Calculated properties

compound, space group, system, theory, remark, result
"amorphous Si2N2O terminated with 1.7 NH2, 3.4 OH and 3.4 NH groups per nm²", -, "etch step (*NH)2(*O)SiF + HF(g) → (*NH)2SiF2 + *OH (HF breaking the Si-O back bond, with a neighbouring group of the surface as the proton's relay), on the Si atom starting with Si–F (1.59 Å), Si–O (1.64 Å) and Si–N (1.69, 1.71 Å) bonds, rupture of the 1.64 Å bond, 1.18 nm² per cell", rev-vdW-DF2//r²SCAN+rVV10, "not checked against measurements; one patch of a glass that a learned potential made; one site of one small amorphous model; the surface is metastable, as it has a lower form", E_ads = E(surface + reactant) − E(surface) − E(reactant) -0.93 eV; ΔEr for the best of the sites examined (separated reactants to product) -0.74 eV
aqueous species V(C2O4)(H2O)4⁺, -, "octahedral, triplet, ligand bound by 2 carboxyl O; ligand, in any protonation state: oxalate", B3LYP-D4/C-PCM with no outer waters, -, largest harmonic wavenumber 3808 cm⁻¹
SiHI2* on Si-terminated TaSi2(10-12) precovered by CH3* at 7.9 nm⁻², -, supercell area of 1.53 nm², optB88-vdW//rev-vdW-DF2, the same calculation in rev-vdW-DF2 missed its lab check on clean surfaces; the surface itself rearranges; an adsorbed state may be short-lived; the layer has a lower arrangement that the search missed, shift in adsorption energy vs. the clean surface (positive if weaker) 0.46 eV
Ir(111) (clean surface), -, "O atom (bonded to C and Ir, and to Ir of the surface; one of 3 alike) of intact adsorbed Ir(acac)3, surface concentration Γ = 0.63 nm⁻²", r²SCAN+rVV10, -, r(O-C) 1.43 Å; r(O-Ir) 2.05 Å; O–Ir(surf) bond length 2.07 Å; height above the topmost non-hydrogen atom of the adsorbate-free surface 2.0 Å
NbP, I41md, "free-standing 1.75 nm thick (112) film, 16 atomic layers, unlike faces with the top one Nb-terminated", PBEsol on rescaled r²SCAN geometries, this method missed its lab check on elements' work functions, work function Φ averaged over both faces 4.14 eV
gaseous GeH(OMe)2, -, name: hydridodimethoxogermanium, binary-encounter-Bethe (BEB) theory on G0W0 levels//ωB97X-D3(BJ), not checked against measurements, electron-impact total ionization cross section (TICS) at 10 eV 0.156 Å²; electron-impact total ionization cross section (TICS) at 12 eV 0.584 Å²; electron-impact total ionization cross section (TICS) at 15 eV 1.81 Å²; electron-impact total ionization cross section (TICS) at 20 eV 4.65 Å²; electron-impact total ionization cross section (TICS) at 30 eV 8.90 Å²; electron-impact total ionization cross section (TICS) at 50 eV 12.5 Å²
3C-SiC (F-43m) containing 3.0×10²¹ cm⁻³ of substitutional Ti_C (6.25% of the C sublattice), -, "non-SOC calculation, ordered array of charge-neutral dopants, undoped r2SCAN cell parameters, dopant point group 3m", LAK on r²SCAN geometries, not checked against measurements, free carriers per dopant in the host bands 0.00
amorphous indium gallium zinc oxide with an atomic ratio of In:Ga:Zn = 1:4:1, -, "O atom (bonded to 3 Ga; 2.62 Å from the defect) at an O vacancy (charge +2; the missing O was bonded to 2 Ga and 1 Zn; nearest metals Ga at 1.6 Å, Ga at 2.4 Å, Zn at 2.7 Å, Ga at 3.0 Å and Ga at 3.5 Å)", LAK on r²SCAN geometries, such values missed their lab check; a learned potential made the glass; includes a lasting rearrangement of the glass, ¹⁷O quadrupole coupling constant (C_Q) 6.42 MHz
fluorinated β-Ga2O3 (010) surface with an F coverage of 11.6 nm⁻², -, "reaction Ga* + 3 F* + 2 NH3(g) → Ga vacancy + GaF(NH2)2(g) + 2 HF(g) at a top Ga atom (originally bonded to 3 F and 2 O), 1.37 nm² supercell", ωB97M-V//r²SCAN+rVV10, "r2SCAN+rVV10 missed its lab check on which materials etch; the surface is metastable, as it has a lower form", overall reaction energy per removed atom 5.56 eV
aluminum nitride AlN, -, "V_Al–Y_Al center, charge -2, spin 1/2, about Cs symmetry, nucleus: Al with 4 N at 1.86 to 1.92 Å, 1.86 Å from the atom with the most spin, mean of 2 alike", HSE, -, aluminum-27 nuclear quadrupole coupling eQV_zz/h 5.18 MHz; nuclear quadrupole coupling asymmetry η 0.15; ∫(ρ↑ − ρ↓) dV over the atom's Voronoi cell 0.001 electrons; s-orbital spin population in the atom's PAW sphere -0.003 electrons; p-orbital spin population in the atom's PAW sphere -0.005 electrons; Nd↑ − Nd↓ in the atom's PAW sphere 0.004 electrons
amorphous Ga-Zn oxide (Ga:Zn = 5:1), -, "O atom (neighbours Ga at 1.83 Å (which has 4 O), Ga at 1.92 Å (5 O), Ga at 2.05 Å (5 O)), defect-free, quenched sample 6", LAK ΔSCF on r²SCAN geometries, not checked against measurements; a learned potential made the glass, O 1s core-level binding energy shift relative to the O average in the defect-free film -0.09 eV
reaction MoH(NH3)Cp2* → Mo(NH3)Cp2* + H* on Mo/N-terminated β-Mo2N(001), -, -, r²SCAN+rVV10//rev-vdW-DF2, "this method puts whole depositions too far uphill; an adsorbate's ring lies on the surface, and has nearly left its metal", reaction energy at infinite separation of the adsorbed species 0.05 eV
zircon-type HfSiO4, -, "Ti_Hf–Al_Si center, charge +2, spin 3/2, about C1 symmetry, nucleus: Ti with 7 O at 1.93 to 2.30 Å, part of the defect, 4.64 Å from the atom with the most spin", PBEsol on HSE06 geometries, "transition-metal guests' couplings missed their lab check; much of the isotropic part may be the PAW potential's error; the orbital term is left out, and may be large", isotropic hyperfine parameter a for ⁴⁷Ti 1.04 MHz
gas-phase protonolysis TS for TiBr4 + PH3 → Ti(PH2)Br3 + HBr, -, along the singlet reaction coordinate, ωB97X-D3(BJ), -, length of the forming H–Br bond 1.57 Å; forming-bond H-Br Mayer BO 0.63
alpha-Al2O3, R-3c, "Ca on Al's site next to interstitial Cu, charge +1, spin 1/2, about C1 symmetry, nucleus: O with 4 Al at 1.89 to 2.09 Å and 1 Cu at 2.03 Å, 2.03 Å from the atom with the most spin", DD-PBE0 on HSE06 geometries, -, isotropic ¹⁷O hyperfine constant A_iso -11.1 MHz; A_dip(¹⁷O) (A∥ = A_iso + 2A_dip) -5.72 MHz; CQ(¹⁷O) 2.51 MHz; ∫(ρ↑ − ρ↓) dV over the atom's Voronoi cell 0.024 electrons
Ru, #194, "Nb randomly substituted for Ru, N_defects/N_sites = 12.0/100", GGA-PBEsol, -, N(EF) 0.82 states/(eV atom)
bare bixbyite Y2O3(111), -, "recoil ejection of O from the surface, one trajectory, outermost O atom with 3 O-Y bonds to the surface given 12.43 eV at 25° from the outward surface normal, random unshadowed azimuth, cell area 1.94 nm², T = 0 K", r²SCAN molecular dynamics, -, m(O) within the atomic spheres at t = 5.22 fs 0.00 μ_B; m(O) within the atomic spheres at t = 10.07 fs 0.00 μ_B; m(O) within the atomic spheres at t = 15.52 fs 0.42 μ_B; m(O) within the atomic spheres at t = 22.82 fs 0.75 μ_B; m(O) within the atomic spheres at t = 30.88 fs 0.93 μ_B; m(O) within the atomic spheres at t = 40.75 fs 1.00 μ_B
Si adatom on (103)-oriented C11b MoSi2 with a mixed Mo/Si top layer, -, non-reconstructed surface, PBEsol + transition-state theory with r²SCAN vibrations, the same calculation in r2SCAN missed its lab check on pure metals' adatoms; this ideal face wouldn't be stable in equilibrium, "log10 of the surface-defect hopping diffusivity in cm²/s at 300 °C, parallel to [010] -7.9"
Cl_O in amorphous Ga-Zn oxide (Ga:Zn = 1:1), -, at the oxygen site bound to gallium at 1.83 and 1.84 Å and to zinc at 1.98 Å before defect formation, HISS, a learned potential made the glass; not checked against measurements; one site in one model; includes a lasting rearrangement of the glass, "Fermi level, counted upwards from the conduction band minimum, at which the ion takes two electrons and parts into a neutral O vacancy and a distant ion (charge +1) -0.35 eV"
clean diamond(100) in the symmetric-dimer (2×1) structure, -, "Cl atom (bonded to Mo) of intact adsorbed MoO2Cl2, surface concentration Γ = 0.99 nm⁻²", HSE06 ΔSCF on r²SCAN+rVV10 geometries, "not checked against measurements; partly dissociated, with a bond stretched by over 18%", Cl 2p3/2 core-level shift (CLS) from the line of Cl bound to Mo in gas-phase MoO2Cl2 -3.06 eV
reaction Al(iPr-amd)(CH3)* → Al(CH3)* + iPr-amd* on Al/Cu-terminated η2-CuAl(001) (axes b < c < a), -, "iPr-amd: N,N'-diisopropylacetamidinate", rev-vdW-DF2, this method puts whole depositions too far uphill, reaction energy at infinite separation of the adsorbed species 0.35 eV
tungsten sulfide WS2, #194, "2H phase, sheared along [1-100] on (0001), remaining stresses zero", r²SCAN+rVV10, -, strain perpendicular to the slip plane at a shear strain of 1.4% 0.0 %; strain perpendicular to the slip plane at a shear strain of 2.4% 0.1 %; strain perpendicular to the slip plane at a shear strain of 3% 0.2 %; strain perpendicular to the slip plane at a shear strain of 3.5% 0.3 %; strain perpendicular to the slip plane at a shear strain of 4.4% 0.4 %; strain perpendicular to the slip plane at a shear strain of 5.2% 0.6 %
an extra Au atom in amorphous Ru50Zr50, -, "relaxed from the largest voids, mean over sites", r²SCAN, not checked against measurements; a learned potential made the glass, "solution energy relative to bulk Au -0.39 eV; transition-state solution energy for the easiest hop, relative to bulk gold 0.64 eV"
α-quartz SiO2, -, "S_O–F_O center, net magnetization 1 μB (q = 0), 0 μB (q = -1), metastable geometry for q = 0", HISS + one-dimensional multiphonon theory with HSE06 coupling, "it has rearranged away from the named sites; one charge is never the lowest (negative U); one vibration describes it poorly; such values missed their lab check badly, and real capture can be far faster", "electron trapping cross-section at room temperature, direct multiphonon mechanism, trap charge 0 before capture 2.1e-14 cm²"